First-principles data

Crystal  Symmetry  Functional  Magnetization M [μ_B/atom]
HfVPd6  P4/mmm, No. 123  r²SCAN  0.20
MoMnIrGe  F-43m, No. 216  r²SCAN  0.52
Ag2TaV2S6  P-1, No. 2  r²SCAN  0.00
Rb4U3NpO12  I4/mmm  r2SCAN+U  0.00